amorphous HfO2 with 6.7 F atoms/nm², F atom (in ClF; bonded to Cl, and to Hf of the surface) of reacted ClF3 (split into ClF2 (on Hf) and F (on Hf)), adsorbed at a surface density of 0.84 × 10¹⁴ per cm² | r2SCAN on r2SCAN+rVV10 geometries (remark: one small patch, and a learned potential made the glass; the surface is metastable, as it has a lower form; other products may be lower; less sure, as electrons probably drifted into a level that the hole pulls down) | Bader charge of F (with the core hole, counting its charge): 0.06 e | adsorbate's gain of Bader electrons with the core hole (which overstates the charge transfer): 0.22
clean TiN(100) surface, surface Ti atom (bonded to 5 N, and to F and W of the adsorbate; 0.1 Å above the adsorbate-free surface's top heavy atom; one of 2 alike) beside the adsorbed product of the step WF5* → WF4* + F* (earlier: WF6 dissociates at its bond to F), adsorbed at a surface density of 0.86 × 10¹⁴ per cm² | r2SCAN on r2SCAN+rVV10 geometries (remark: the product may have lower forms) | Bader charge of Ti (ground state): 1.78 e | Bader charge of Ti (with the core hole, counting its charge): 1.43 e